First-principles data

Formula & Space group & System & Functional & Remark & Result \\
\hline
LiAg3Br4 (lithium silver bromide) & No. 121 & neutral Ag-site vacancy (VAg) (site 2 of 2), supercell of 32 atoms & PBEsol & - & computed widest gap near the Fermi level 1.775 eV; computed gap between filled and empty levels 0.000 eV \\
VAu8 & I4/mmm & (110) surface, 12.3 Å film & r²SCAN & not the ground state & magnetic moment 0.33 μB/atom \\
Al2PAs (11-20) surface & No. 166 & film thickness 5.4 Å & HSE06 & - & work function 4.65 eV \\
SrNiSiN (100) surface & No. 129 & film thickness 5.6 Å & r²SCAN & - & density of states within about 0.2 eV of the Fermi level 0.388 states/eV per atom \\
Pt-Ag compound PtAg3 & No. 221 & Bi dopant on an Ag site (BiAg), 1 of 24 replaced & optB88-vdW & - & density of states within about 0.4 eV of the Fermi level 0.271 states/eV per atom \\
Y-Ni-Zn compound Y3Ni2Zn & No. 123 & - & PET-OMat-S (machine-learned potential) & - & bulk modulus 74 GPa \\
Al2B2N3As (010) surface & No. 8 & film thickness 4.0 Å & r²SCAN & doubtful: a label or description may not fit the structure that was computed & surface energy 1.07 J/m2 \\
Mg3Cd3S4Te2 & No. 156 & As dopant on a Te site (AsTe) (next to 3 Cd and 1 Mg), 1 of 8 replaced & HSE06 & doubtful: it includes the strain energy of another functional's geometry & substitution energy 1.35 eV \\
Tl2PdClBr3 & No. 38 & - & mBEEF & doubtful: it includes the strain energy of another functional's geometry & formation energy -0.89 eV/atom \\
Ru-Ir-Co compound Ru3Ir2Co & No. 164 & (10-10) facet, film thickness 4.6 Å & PBEsol & - & magnetic moment 0.33 μB/atom \\
La2Pt4GeSi3 & No. 115 & - & HSE06 & - & density of states within about 0.4 eV of the Fermi level 0.403 states/eV per atom \\
Sc-Hf-Al compound ScHf3Al8 & No. 156 & neutral Hf-site vacancy (VHf) (next to 12 Al, 1 Hf and 3 Sc), vs. pure elements, 36 atoms/cell & PET-MAD-S 1.6 (machine-learned potential) & - & formation energy 2.44 eV \\